{"compound": "monoclinic B2SSe", "space_group": "P2/m, monoclinic", "method": "hybrid DFT (HSE06)", "magnetic moment [μB per atom]": 0.00}
{"compound": "triclinic Al2Be11P24Si11", "space_group": "P1, triclinic", "method": "LAK", "magnetic moment [μB per atom]": 0.00}
{"compound": "rhombohedral AgSc2Te4", "space_group": "R-3m, rhombohedral", "method": "DFT (r2SCAN)", "magnetic moment [μB per atom]": 0.00}
{"compound": "orthorhombic O5V2", "space_group": "Ama2, orthorhombic", "method": "DFT (r2SCAN)", "magnetic moment [μB per atom]": 0.00}
{"compound": "CsRh16Al12As4", "space_group": "P4/mmm", "method": "DFT (r2SCAN)", "magnetic moment [μB per atom]": 0.00}
{"compound": "LiCuSiS3", "space_group": "P21", "method": "r²SCAN+rVV10", "magnetic moment [μB per atom]": 0.00}
{"compound": "monoclinic HfO6Ti2", "space_group": "C2/m, monoclinic", "method": "DFT (r2SCAN)", "magnetic moment [μB per atom]": 0.00}
{"compound": "Zr3Si2S", "space_group": "Pmmn", "method": "DFT (r2SCAN)", "magnetic moment [μB per atom]": 0.00}